Simulation summary

When the [Zr(OH)(H₂O)₆]3+ cation in aqueous media (pentagonal bipyramid, 2S+1 = 1) is calculated with ωB97M-V/SMD//B3LYP-D4 with no outer waters, the bond order between zirconium and coordinated OH⁻ from Wiberg analysis is 1.22, the lowest Zr–OH2 Wiberg bond index is 0.34 and the max Wiberg BO for Zr–aqua bonds is 0.40.